{"compound": "Na6SiWO8", "space_group": "No. 3", "system": "-0.5% isotropic strain within the (100) plane", "method": "r2SCAN0", "theoretical E_g^dir [eV]": 5.574}
{"compound": "GaScN2", "space_group": "No. 8", "method": "DFT (LDA)", "theoretical E_g^dir [eV]": 2.057}
{"compound": "rock-salt SrSe", "space_group": "No. 225", "method": "DFT-HSE06", "theoretical E_g^dir [eV]": 3.626, "expt.": "smallest direct gap 4.47 eV (NaCl type, single crystal, 2 K, direct gap at X point)"}
{"compound": "GeSb2Se2Te2", "system": "2D sheet, uniaxial strain of +1% in the sheet plane, transverse to the shortest primitive vector", "method": "HSE06@PBE", "theoretical E_g^dir [eV]": 1.002}